r2SCAN+rVV10 predicts that a free-standing (-111) film of 8 cation layers cut from monoclinic (P21/c) HfO2 (with 4 × (O replaced by 2 F) on each face per 44 Å² cell) (remark: not checked against measurements) has a Δd_1,2/d_bulk (cation layers counted from the surface, average of both surfaces) of 5.5 %, a Δd_2,3/d_bulk (cation layers counted from the surface, average of both surfaces) of 0.0 %, a Δd_3,4/d_bulk (cation layers counted from the surface, average of both surfaces) of 0.1 % and a Δd_4,5/d_bulk (cation layers counted from the surface, average of both surfaces) of 0.0 %. r2SCAN+rVV10 gives an M-phase (P21/c) ZrO2 (011) film with 8 layers of metal ions and vacuum on both sides (relaxed in-plane lattice parameters, as-cut surface areas, clean surfaces) (remark: this method missed its lab check) a Δd_1,2/d_bulk (cation layers counted from the surface, average of both surfaces) of -16.1 %, a Δd_2,3/d_bulk (cation layers counted from the surface, average of both surfaces) of 5.3 %, a Δd_3,4/d_bulk (cation layers counted from the surface, average of both surfaces) of -2.5 % and a Δd_4,5/d_bulk (cation layers counted from the surface, average of both surfaces) of 1.5 %. r2SCAN+rVV10 gives an M-phase (P21/c) Hf0.5Zr0.5O2 (111) film with 2 layers of metal ions and vacuum on both sides (alternating Hf and Zr planes, 4 O per surface per 49 Å² cell replaced by 2 F each) (remark: not checked against measurements; it may have no barrier to the lower form; only metastable) a percentage change from bulk in the separation of cation layers 1 and 2 (labelled from the surface whose vacuum level is higher) of 0.4 %. r2SCAN+rVV10 gives a free-standing (01-11) film of 8 cation layers cut from hexagonal (P-3m1) La2O3 (indices in the a, b, c = 3.9, 3.9, 6.1 Å setting, adsorbate-free) (remark: this method missed its lab check) a Δd_1,2/d_bulk (cation layers counted from the surface, average of both surfaces) of -1.6 %, a Δd_2,3/d_bulk (cation layers counted from the surface, average of both surfaces) of 0.8 %, a Δd_3,4/d_bulk (cation layers counted from the surface, average of both surfaces) of -0.2 % and a Δd_4,5/d_bulk (cation layers counted from the surface, average of both surfaces) of 0.1 %. r2SCAN+rVV10 predicts that a free-standing (100) film of 8 cation layers cut from anatase (I41/amd) TiO2 (bare) (remark: this method missed its lab check) has a Δd_1,2/d_bulk (cation layers counted from the surface, average of both surfaces) of -14.5 %, a Δd_2,3/d_bulk (cation layers counted from the surface, average of both surfaces) of 12.0 %, a Δd_3,4/d_bulk (cation layers counted from the surface, average of both surfaces) of -8.5 % and a Δd_4,5/d_bulk (cation layers counted from the surface, average of both surfaces) of 8.0 %.